According to DFT-r2SCAN, Ru diffusing by the vacancy mechanism in Ni2Al3 (P-3m1, no. 164) (replacing aluminum, with an aluminum-site vacancy as its partner) has a Bader charge of Ru (at the transition state) of -0.63 e, a magnetic moment of Ru (at the transition state) of 1.21 μB, a relaxation volume (at the transition state) of -3.6 Å³, a shortest Ru-Ni distance (at the transition state) of 2.38 Å and a shortest Ru-Al distance (at the transition state) of 2.57 Å.
At the r²SCAN on r²SCAN+rVV10 geometries level, a surface Ru atom (bonded to 9 Ru, and to N of the adsorbate; level with the adsorbate-free surface's top heavy atom; one of 2 alike) beside the adsorbed product of the step SiMe3(NMe2) → SiMe3* + NMe2* on clean (0001) surface of ruthenium (θ = 0.99 nm⁻²) (remark: the product may have lower forms) shows a Bader charge of Ru (ground state) of 0.14 e and a Bader charge of Ru (with the core hole, counting its charge) of -0.16 e.
At the DFT-r2SCAN level, the Ru interstitial in tantalum(III) nitride (P-62m, no. 189) shows a Bader charge of Ru of -1.19 e, a magnetic moment of Ru of 0 μB, a relaxation volume of 21.4 Å³, a shortest Ru-Ta distance of 2.21 Å and a shortest Ru-N distance of 2.24 Å.
According to r²SCAN on r²SCAN+rVV10 geometries, a Ru atom (bonded to 6 C, and to 4 W of the surface) of intact adsorbed Ru(EtCp)2 on bare W(110) (coverage 0.88 per nm²) (remark: partly dissociated, with a bond stretched by over 18%) has a Bader charge of Ru (ground state) of -0.05 e, a Bader charge of Ru (with the core hole, counting its charge) of -0.30 e and an adsorbate's gain of Bader electrons with the core hole (which overstates the charge transfer) of 1.07.
At the r²SCAN on r²SCAN+rVV10 geometries level, a Ru atom (bonded to 10 C) of intact adsorbed Ru(EtCp)2 on clean Cu2O(111) (θ = 0.81 nm⁻²) (remark: another termination may be more stable; the surface is metastable, as it has a lower form; less sure, as electrons probably drifted into a level that the hole pulls down) shows a Bader charge of Ru (with the core hole, counting its charge) of 0.36 e and an adsorbate's gain of Bader electrons with the core hole (which overstates the charge transfer) of 0.24.
At the r²SCAN on r²SCAN+rVV10 geometries level, a Ru atom (bonded to 10 C, and to Hf of the surface) of intact adsorbed RuCp2 on amorphous HfO2 with 6.7 F per nm² (coverage 0.84 per nm²) (remark: one small patch, and a learned potential made the glass; the surface is metastable, as it has a lower form) shows a Bader charge of Ru (ground state) of 0.58 e, a Bader charge of Ru (with the core hole, counting its charge) of 0.37 e and an adsorbate's gain of Bader electrons with the core hole (which overstates the charge transfer) of 0.11.